Calculated properties

crystal & system & method & effective coordination of Zn atoms & average first-shell bond length of Zn [Å] & effective coordination of Mg atoms & average first-shell bond length of Mg [Å] & effective coordination of Ga atoms & average first-shell bond length of Ga [Å] \\
\hline
wurtzite Zn0.67Mg0.33O:Ga with 4.17% cation-site substitution and 2.08% of cation sites vacant for charge compensation & zero pressure, one Zn29Mg16Ga2O48 SQS & r²SCAN+rVV10 & 4.0 & 1.969 & 4.0 & 1.961 & 4.0 & 1.862 \\